DFT results

crystal  system  theory  remark  result
amorphous In-Ga oxide (In:Ga = 1:5)  O atom (bonded to 3 Ga; 3.92 Å from the defect) at interstitial H (charge -1; as H on metal; nearest metals Ga at 1.6 Å, Ga at 2.1 Å, In at 2.9 Å, Ga at 3.0 Å and Ga at 3.0 Å)  HSE06 on r²SCAN geometries  such values missed their lab check; a learned potential made the glass; usually not the lowest form at this charge  oxygen-17 quadrupolar coupling C_Q 4.94 MHz
amorphous multicomponent oxide with In, Ga and Zn cations in a mole ratio of 2:1:3  O atom (bonded to 2 In, 1 Ga and 1 Zn at 1.96 to 2.25 Å), defect-free quenched configuration #3  r2SCAN  such values missed their lab check; a learned potential made the glass  oxygen-17 quadrupolar coupling C_Q 1.67 MHz; η<sub>Q</sub> 0.73
amorphous multicomponent oxide with In, Ga and Zn cations in a mole ratio of 10:1:1  O atom (bonded to 4 In at 2.07 to 2.22 Å), defect-free quenched configuration #6  r2SCAN  such values missed their lab check; a learned potential made the glass  oxygen-17 quadrupolar coupling C_Q 2.65 MHz; η<sub>Q</sub> 0.82
Ga-Zn-O in the amorphous phase (Ga:Zn at. ratio 5:1)  O atom (bonded to 2 Ga and 1 Zn at 1.84 to 2.11 Å), defect-free quenched configuration #4  r2SCAN  such values missed their lab check; a learned potential made the glass  oxygen-17 quadrupolar coupling C_Q 3.78 MHz; η<sub>Q</sub> 0.47